| crystal | space group | system | theory | length of the most stretched Al–Sb bond at 0% shear strain [Å] | length of the most stretched Al–Sb bond at 1.4% shear strain [Å] | length of the most stretched Al–Sb bond at 3.5% shear strain [Å] | length of the most stretched Al–Sb bond at 7% shear strain [Å] | length of the most stretched Al–Sb bond at 10.5% shear strain [Å] | length of the most stretched Al–Sb bond at 14% shear strain [Å] |
|---|---|---|---|---|---|---|---|---|---|
| cubic aluminum antimonide AlSb | No. 216 | pure shear stress on the (111) plane in the [11̄0] direction | DFT (r2SCAN) | 2.674 | 2.674 | 2.675 | 2.679 | 2.685 | 2.693 |